DFT results

In$_{2}$Te$_{5}$ in C2/m by r2SCAN + SOC => SOC-induced valence-band spin splitting 0.00 meV, k-linear spin-splitting coefficient of the valence band 0.00 eV Å, spin-orbit-induced spin splitting in the conduction band 0.00 meV, spin-splitting parameter α of the conduction band 0.00 eV Å
Na2CuNbS4 in P-42m by r2SCAN + SOC => SOC-induced valence-band spin splitting 0.00 meV, spin-orbit-induced spin splitting in the conduction band 0.00 meV
Cs2PbO2 in P-1 by r2SCAN + SOC => SOC-induced valence-band spin splitting 0.00 meV, k-linear spin-splitting coefficient of the valence band 0.00 eV Å, spin-orbit-induced spin splitting in the conduction band 0.00 meV, spin-splitting parameter α of the conduction band 0.00 eV Å
SrAgBr$_{2}$Cl in P2$_{1}$/m by r2SCAN + SOC => SOC-induced valence-band spin splitting 0.00 meV, k-linear spin-splitting coefficient of the valence band 0.00 eV Å, spin-orbit-induced spin splitting in the conduction band 0.00 meV, spin-splitting parameter α of the conduction band 0.00 eV Å
Tl$_{2}$GeIBrCl$_{2}$ in I4mm by r2SCAN + SOC => SOC-induced valence-band spin splitting 0.00 meV, spin-orbit-induced spin splitting in the conduction band 0.00 meV
K$_{2}$AgInF$_{6}$ in R$\bar{3}$ by r2SCAN + SOC => SOC-induced valence-band spin splitting 0.00 meV, k-linear spin-splitting coefficient of the valence band 0.00 eV Å, spin-orbit-induced spin splitting in the conduction band 0.00 meV, spin-splitting parameter α of the conduction band 0.00 eV Å
La2ZnSnS5 in Cmc21 by r2SCAN + SOC => SOC-induced valence-band spin splitting 5 meV, spin-orbit-induced spin splitting in the conduction band 0.00 meV
Zn$_{3}$Co$_{2}$Al$_{4}$O$_{12}$ in C2/m by r2SCAN + SOC => SOC-induced valence-band spin splitting 0.00 meV, k-linear spin-splitting coefficient of the valence band 0.00 eV Å, spin-orbit-induced spin splitting in the conduction band 0.00 meV, spin-splitting parameter α of the conduction band 0.00 eV Å